Calculations on the reaction Ru(CH2CHCHCH2)(PhEt)* → Ru(CH2CHCHCH)(PhEt)* + H* on Ru(0001) precovered with 3.8 NH per nm² (1.59 nm² cell, PhEt: ethylbenzene) with optB88-vdW//rev-vdW-DF2 (remark: the same calculation in rev-vdW-DF2 missed its lab check on clean surfaces' barriers) yield a forward activation barrier from the adsorbed reactant of 0.61 eV, a transition-state energy relative to the gas-phase reactant of -1.42 eV and a coverage-induced shift of the transition-state energy from its clean-surface value, both relative to the gas phase of 1.18 eV.
Calculations on the elementary step MoOF* + * → MoO* + F* on Mo(110) with rev-vdW-DF2 (remark: this method missed its lab check) yield a forward activation barrier from the adsorbed reactant of 0.78 eV.